Computed values

r²SCAN gives the (110) surface of rutile VO2 [P42/mnm] (12.8 Å film) a net spin moment of 0.33 Bohr magnetons per atom. HSE06 gives a (001) film of CdHgTe2 (slab thickness of about 12 Å, indexed in the ordered cell, Te atoms nearest the surface replaced with Se) a valence band maximum below the vacuum level of 5.26 eV.